Computed values

Compound  Space group  System  Method  Result
Cs1 Se2 Te1 Tl1  C2/m, #12  (010)-oriented surface, 10.7 Å film  PBEsol+D3(BJ)  E_vac − E_VBM 3.72 eV
Heusler TaNi₂Al  -  (110)-oriented surface, 10.5 Å film  GGA-PBEsol  DOS within ~0.2 eV of EF 0.643 states/eV per atom